r²SCAN predicts that Al on Ge's site next to F on O's site in alpha-quartz GeO2 (space group P3121) (in its lowest form at each charge) (remark: not checked against measurements) has a lowest eigenvalue of the elastic dipole tensor in charge state 0 (positive for lattice expansion) of -0.6 eV, an intermediate eigenvalue of the elastic dipole tensor in charge state 0 (positive for lattice expansion) of 0.5 eV and a largest principal value of the elastic dipole tensor in charge state 0 (positive for lattice expansion) of 3.0 eV.

r2SCAN + T-matrix and Boltzmann transport predicts that a Fe interstitial defect (Fe$_{\mathrm{i}}$) in w-AlN (q = +3, S = 1/2, n$_{def}$ = 1 × 10²⁰ cm⁻³, no scattering by free electrons or holes) (remark: this method missed its lab check on dopants that give free carriers; the defect's scattering is probably a little low; leaves out scattering by the defect's spin or reorientation) has an avg. phonon-defect relaxation rate 1/τ$_{def}$ (f = 2 THz) of 0.78 ns⁻¹, an avg. phonon-defect relaxation rate 1/τ$_{def}$ (f = 3 THz) of 4.6 ns⁻¹, an avg. phonon-defect relaxation rate 1/τ$_{def}$ (f = 4 THz) of 17 ns⁻¹, an avg. phonon-defect relaxation rate 1/τ$_{def}$ (f = 6 THz) of 170 ns⁻¹, an avg. phonon-defect relaxation rate 1/τ$_{def}$ (f = 8 THz) of 140 ns⁻¹ and an avg. phonon-defect relaxation rate 1/τ$_{def}$ (f = 12 THz) of 220 ns⁻¹.

HSE06 predicts that a B–Se defect pair (BSi–SeSi) in diamond cubic Si (charge 0, spin 1/2, about Cs symmetry, nucleus: Si with 4 Si at 2.36 Å, 5.85 Å from the atom with the most spin, mean of 4 alike) (remark: probably depends on the cell's size; the isotropic part lacks core polarization) has an isotropic part of the ²⁹Si hyperfine tensor of -14.9 MHz and an anisotropic HF interaction constant b for ²⁹Si (defined by A∥ = a + 2b) of -0.40 MHz.

RPBE gives H in bcc Ta at the Σ = 3 symmetric tilt boundary, GB plane (111), rotation axis [1$\bar{1}$0] (A = 0.76 nm² per solute) (remark: the same calculation in r2SCAN missed its lab check) a ΔE$_{seg}$ for the lowest-energy segregation site, bulk Ta interstitial reference (negative = attractive) of -0.06 eV.

HSE06 on r2SCAN geometries gives an O atom (bonded to 1 Ga and 3 Zn at 1.84 to 2.09 Å) (the lower in coupling of 2 such) in amorphous oxide of Ga and Zn in the atomic ratio 1:2 (melt-quench model no. 3, without defects) (remark: such values missed their lab check; a learned potential made the glass; the sign means little, as η is near 1) a ¹⁷O C_Q of 2.22 MHz.

r²SCAN predicts that an extra Pb atom in organosilicate glass (SiCOH) with CH2 as a quarter of its bridges (charge 0, mean over cells' lowest sites) (remark: the glass is a bond-switching model) has a q$_{Bader}$(Pb) of 0.90 e and a total magnetic moment of 0.0 μB.

ωB97M-V/SMD//B3LYP-D4 gives Si–Si bond cleavage by aqueous NH$_{2}$O⁻ at the (111)-like SiH-Si corner site of the H-terminated Si10 cage cluster (3 additional explicit H₂O, etchant at 1 mol L⁻¹, associative reaction path) (remark: this method missed its lab check) a G(reactant complex) − G(separated reactants) at 25 °C of 22.3 kJ mol⁻¹, a G(TS1) − G(separated reactants) for Si–O formation at 25 °C of 31.3 kJ mol⁻¹, a ΔG(INT1, adduct) at 25 °C relative to separated reactants of 6.5 kJ mol⁻¹, a free energy of intermediate 2, with the bond cleaved and a new group on the centre, relative to the isolated reactants at 25 °C of 39.6 kJ mol⁻¹, a Gibbs free energy of TS3 (H transfer) relative to the separated reactants at 25 °C of 69.2 kJ mol⁻¹ and a ΔG$_{PC}$ relative to isolated reactants (T = 25 °C) of -36.3 kJ mol⁻¹.

r2SCAN-D4/SMD//B3LYP-D4 gives Si–Si bond cleavage in the silicon cluster model Si(SiH$_{3}$)$_{3}$-SiH$_{3}$ by HF and H$_{3}$O⁺ in aqueous solution (3 more waters included explicitly, 1 mol dm⁻³ etchant with its components already associated, proceeds directly with no adduct) (remark: this method missed its lab check) a G(reactant complex) − G(separated reactants) at 25 °C of 33.2 kJ mol⁻¹, a free-energy barrier from the separated reactants for Si–F bond formation and Si–Si bond cleavage with 3 hydrogen transfers at 25 °C of 176.4 kJ mol⁻¹ and a ΔG$_{PC}$ relative to isolated reactants (T = 25 °C) of -9.6 kJ mol⁻¹.

r2SCAN on r2SCAN+rVV10 geometries gives a C atom (in C2H6Al; bonded to 3 H and Al; C-Al 1.95 Å) of the adsorbed product of the step AlMe3 → AlMe2* + Me* on pristine InP(110) (areal coverage of 0.68 per square nanometer) (remark: the product may have lower forms) a ground-state q$_{Bader}$(C) of -0.67 e, a final-state partial charge on C from Bader analysis, including the charge of the core hole of -1.35 e and a ΔN$_{Bader}$ of the adsorbate (core-hole state minus ground state, overestimates charge transfer) of 0.20.

HSE06 on r2SCAN geometries predicts that an O atom (bonded to 4 In; 3.12 Å from the defect) at interstitial H (charge +1; as a hydroxyl; nearest metals In at 2.4 Å, In at 2.7 Å, In at 2.7 Å, In at 2.8 Å and In at 2.8 Å) in amorphous form of In$_{2}$O$_{3}$ (remark: such values missed their lab check; a learned potential made the glass) has a ¹⁷O C_Q of -1.19 MHz.

DD-r2SCAN gives a Ga vacancy (VGa) in zinc-blende GaSb (space group F$\bar{4}$3m, cubic) (net spin moment: 1 μB for charge -2, 0 μB for charge -3) (remark: depends on the cell's size; such values missed their lab check) a photon energy of vertical emission on electron capture at charge -2, if radiative of 0.18 eV, a vertical absorption energy for exciting an electron from the defect at charge -3 to the conduction band of 0.30 eV, a vertical photoluminescence energy for hole capture at charge -3 of 0.41 eV and a vertical hole photoionization energy of the defect in charge state -2 of 0.53 eV.

LDA gives cerium-doped tetragonal-phase Hf$_{0.5}$Zr$_{0.5}$O$_{2}$ (P42/nmc), doping level 12.5% of cation sites (in-plane lattice fixed to the polar phase's (111) plane at 0% biaxial strain, most stable orientation of this phase, one Hf$_{14}$Zr$_{14}$Ce$_{4}$O$_{64}$ special quasirandom structure) (remark: the same calculation in r2SCAN+rVV10 missed its lab check; the tetragonal cell is distorted, and is tetragonal only on average) an energy above the polar Pca2_1 film of 12.2 meV per formula unit.

HSE06 on r2SCAN geometries predicts that a Zn atom (bonded to 3 O; 3.54 Å from the defect) at an O vacancy with one H 4.0 Å away (charge -1; as H on metal; the missing O was bonded to 4 Zn; the metals nearest to the vacant site are In at 1.9 Å, Zn at 2.0 Å, Zn at 2.0 Å, Zn at 2.0 Å and In at 3.2 Å) in amorphous In-Zn oxide (In:Zn = 1:5) (remark: such values missed their lab check; a learned potential made the glass; it may ionize in a larger cell; metals trap two of the electrons, and in HSE06 such forms are almost never as stable as charge +1) has a ⁶⁷Zn quadrupolar coupling constant C_Q of 51.3 MHz.

r²SCAN gives one impact of a neutral 5 eV H atom on bare TiN(100) surface (impacting along the normal, in-plane distances 1.08 Å from the uppermost N and 1.12 Å from Ti 0.2 Å below the top, at 0 K, when the force on the projectile peaks) (remark: not checked against measurements; one trajectory, not a mean; leaves out the loss to the electrons, which may be larger) a potential energy V (zero for the slab at rest with the projectile far away) of 3.94 eV.

ωB97M-V/SMD//B3LYP-D4 gives the aqueous cleavage of the Si-N bond of Si(NH2)(OH)2-NH2 (a cluster model of silicon nitride) by H3PO4 with H3O⁺ (3 further explicit waters, etchant at 1 mol/L, its parts already together, associative path) (remark: this method missed its lab check; ωB97M-V's Si-N barriers are far below those from measured etch rates) a contribution of the gas-phase electronic energy to Δ‡G at T = 25 °C of 56.4 kJ mol⁻¹, a solvation contribution to the Gibbs free energy of activation (implicit solvent, 25 °C) of 1.7 kJ mol⁻¹, a ZPE correction to the activation free energy at 25 °C of -17.6 kJ mol⁻¹, a finite-temperature enthalpy correction to the Gibbs free energy barrier (without ZPVE) at 25 °C of 4.7 kJ mol⁻¹ and a contribution of the entropy of activation to ΔG‡ at 25 °C (−TΔS‡) of -11.2 kJ mol⁻¹.

r2SCAN + one-dimensional multiphonon theory with HSE06 coupling predicts that N on O's site in HfZrO4 (space group Pc) (on the O site with 2 Hf + 2 Zr neighbours at a mean 2.19 Å, net spin 1 μB at charge 0 and 0 μB at charge -1, in a metastable form at charge 0) (remark: one charge is never the lowest (negative U); the host also self-traps holes; near or past the s-wave limit, so it only shows fast capture; depends on where the coupling is taken; such values missed their lab check badly, and real capture can be far faster) has a direct MPE hole capture cross section at room temperature (initial charge -1) of 6.3e-14 cm².

HSE06 gives La-site Cu (CuLa) in hexagonal La$_{2}$O$_{3}$ (space group P$\bar{3}$m1, trigonal) (remark: this method missed its lab check on levels) a ZPL energy for electron capture by the -1 charge state of 2.76 eV, a Franck–Condon relaxation energy on electron trapping by the -1 charge state of 2.14 eV, a mean energy of the phonons coupled to electron capture by a center of charge -1 of 42 meV, a HR factor S, lower limit (e⁻ capture, charge state -1) of 50.6 and a classical barrier for nonradiative electron capture in the -1 charge state of 0.04 eV.

PBEsol predicts that layered hexagonal (held flat) AlN with Zn on 8.33% of the cation sites and Hf on 8.33% of the cation sites (clamped to the wurtzite phase's (0001) plane at -2% biaxial strain, one quasi-random Al40Zn4Hf4N48 cell) (remark: not checked against measurements) has a lattice parameter a of 3.106 Å and a unit-cell dimension along the c axis of 4.648 Å.

r2SCAN-D4/SMD//B3LYP-D4 gives the aqueous cleavage of the Sn-N bond of Sn(OH)3-NHSn(OH)3 (a cluster model of the oxidised surface of a nitride of Sn) by HCl (3 further explicit waters, etchant at 1 mol/L, its parts already together, a path on which the metal first binds the new group) (remark: this method missed its lab check; the change with temperature is unreliable; the metal has fewer neighbors than in many solids, so may react far more easily than its film; the metal may hold too few waters; ωB97M-V's barriers on metals are below measured ones; forms with a further bridge, which can be much lower, were left out) a log10 k (Eyring, per bond, k in s⁻¹, 80 °C, 1 M preassociated etchant) of 1.7.

HSE06 gives an Au interstitial defect (Au$_{\mathrm{i}}$) in 4H-SiC (space group P6$_{3}$mc, hexagonal) (4H polytype, charge 0, spin 1/2, about C1 symmetry, nucleus: Si with 2 C at 1.79 to 1.83 Å, 1 Au at 2.15 Å and 2 Si at 2.45 to 2.49 Å, with the most spin) (remark: this charge is never the stable one; the isotropic part lacks core polarization) a ²⁹Si HFC A$_{xx}$ (principal value of smallest magnitude) of -375 MHz, an intermediate-magnitude principal value of the ²⁹Si hyperfine tensor of -376 MHz and a silicon-29 hyperfine interaction along the principal axis of strongest coupling of -525 MHz.

harmonic transition-state theory on r2SCAN+rVV10//rev-vdW-DF2 predicts that scission of TiCl* into Ti* and Cl* on a Ti$_{5}$Si$_{3}$(0001) surface exposing both Si and Ti (remark: the same calculation in rev-vdW-DF2 missed its lab check on barriers; run without spin, with rev-vdW-DF2's change with spin added) has a base-10 logarithm of the forward reaction rate constant in s⁻¹ at 200 °C of 7.3, a base-10 logarithm of the forward reaction rate constant in s⁻¹ at 300 °C of 8.2 and a base-10 logarithm of the forward reaction rate constant in s⁻¹ at 400 °C of 8.9.

r2SCAN+rVV10 predicts that a gain peak (mostly the O-H stretch of hydrogen-bonded OH bonded to Si) in the infrared difference spectrum (after less before, reacting groups only, field normal to the surface, 20 cm-1 line width) of the step O-Ru(C5H5)* + HCOOH → O-Ru(O2CH)* + CpH (earlier: RuCp2 binds at O-H and loses Cp as CpH) on (101)-oriented alpha-cristobalite SiO$_{2}$ with 4.9 Q3 Si-OH surface sites per nm² (cell covering 1.6 square nanometres) (remark: not checked against measurements; the product may have lower forms) has an IR intensity increase ΔI per cell, as one line of the same peak height of 200 km/mol.

HSE06-D3(BJ)//r2SCAN+rVV10 predicts that the ligand transfer F* + AlCl2(CH3) → Cl* + AlFCl(CH3), which hands Cl to a top Hf atom (originally bonded to 5 F and 3 O) on fluorinated monoclinic HfO2(-111), with 18.3 F per nm² (1.31 nm² cell) (remark: not checked against measurements; other bonds change too; the starting site has a lower form; the surface is metastable, as it has a lower form) has an energy of reaction between the separated reactants and the separated products of 0.38 eV, a final-state energy before desorption, relative to the separated reactants of -0.03 eV and an energy of the desorbed gaseous product relative to its adsorbed state of 0.41 eV.

r²SCAN gives Pt migration by the vacancy mechanism in ScAl (space group Pm-3m) (on Sc's site, paired with a vacancy of Sc) (remark: not checked against measurements; may not be converged with the cell's size) a binding energy of the solute–vacancy pair (positive values mean binding) of 0.16 eV.

r²SCAN gives cleavage along the (0001) plane of PtCoO$_{2}$ (space group R$\bar{3}$m, rhombohedral) (delafossite phase, separation between atomic layers spaced 2.00 Å, O outer layer on one fracture face and Pt on the other) (remark: r2SCAN probably overstates the clean faces' magnetism) a traction at a rigid opening displacement of 0.15 Å of 33.9 GPa, a traction at a rigid opening displacement of 0.3 Å of 45.0 GPa, a traction at a rigid opening displacement of 0.36 Å of 45.8 GPa, a traction at a rigid opening displacement of 0.45 Å of 44.8 GPa, a traction at a rigid opening displacement of 0.6 Å of 40.1 GPa and a traction at a rigid opening displacement of 0.8 Å of 30.9 GPa.

r2SCAN+rVV10//rev-vdW-DF2 gives the Mo$_{3}$Si(110) surface reaction SiHI$_{2}$* → SiI$_{2}$* + H* (Si-terminated slab, 11.8 at./nm² of preadsorbed Si) (1.35 nm² of surface per periodic cell) (remark: not checked against measurements; the surface itself rearranges; an adsorbed state may be short-lived) an energy change of the surface reaction, each species adsorbed on its own of -0.19 eV.

r2SCAN+rVV10 gives the short-circuited Pt/o-Hf$_{0.5}$Zr$_{0.5}$O$_{2}$/Pt heterostructure (polar Pca2_1 phase, all layers (111)-oriented) (6 cation planes thick, ordered alloy, fcc Pt strained to fit the film, abrupt single-domain model, polarization counted from cubic fluorite, with 1/2 O removed and 1/2 N added for each outermost cation at its top interface, polarized toward the top interface, at the interface that the polarization points toward) (remark: not checked against measurements; an electrode reconstructed) a N(film)–Pt(electrode) contacts per unit interface area of 8.8 per nm², a length of the shortest contact between nitrogen in the film and platinum in the electrode of 2.07 Å, an average N(film)–Pt(electrode) contact distance of 2.09 Å, an O(film)–Pt(electrode) contacts per unit interface area of 2.2 per nm², a length of the shortest contact between oxygen in the film and platinum in the electrode of 2.08 Å and an average O(film)–Pt(electrode) contact distance of 2.08 Å.

RPBE on rescaled r2SCAN geometries gives F trapped at a vacancy of B in NbB2 (space group P6/mmm) (F next to 1 B, including the vacancy's formation, F taken from HF with release of H2, removed B referred to the pure element) (remark: not checked against measurements; the real crystal is probably full of vacancies, unlike this ideal one) a solution energy without ZPE correction of 4.50 eV and a ZPE-corrected solution energy (ZPE from r2SCAN) of 4.46 eV.

ωB97M-V/SMD//B3LYP-D4 with 12 explicit outer waters gives the aqueous equilibrium [Ir(H2O)6]³⁺ + C2H3O2⁻ ⇌ [Ir(C2H3O2)(H2O)5]²⁺ + H2O (ligand, in any protonation state: acetate) (remark: this method missed its lab check; the method's mean absolute error on like measurements is 2.5 log units) a log stability constant (log₁₀ K) at 25 °C of 5.9 and a Δ$_{r}$G° at 25 °C of -33.7 kJ mol⁻¹.

HSE06 (relaxed in HSE06) predicts that oxygen vacancy in 4:1:1 amorphous In-Ga-Zn oxide (In:Ga:Zn cation ratio) (remark: a learned potential made the glass; not checked against measurements) has a sample-to-sample standard deviation of the long-range migration barrier out of the deepest site, charge state +2 of 0.20 eV.

LDA predicts that perovskite BaTiO3 with 6 Sr for Ba and 6 Hf for Ti in 8 formula units (one quasi-random cell, stress-free, space group Cc, pseudocubic axes a ≤ b ≤ c) (remark: not checked against measurements) has a lattice parameter a of 4.015 Å, a b of 4.015 Å, a length of lattice vector c of 4.025 Å, a formula-unit volume of 64.87 Å^3 and a max. cell-angle deviation from 90° of 0.1 degrees.

LAK on r2SCAN geometries gives a Zn atom (bonded to 3 O; 3.49 Å from the defect) at an O vacancy holding one H (charge +1; as H on metal; the missing O was bonded to 4 Zn; nearest metals Zn at 1.8 Å, Zn at 1.9 Å, Zn at 2.6 Å, Zn at 2.7 Å and Zn at 3.1 Å) in amorphous oxide of Ga and Zn in the atomic ratio 1:5 (remark: such values missed their lab check; a learned potential made the glass) a ⁶⁷Zn quadrupolar coupling constant C_Q of 53.6 MHz.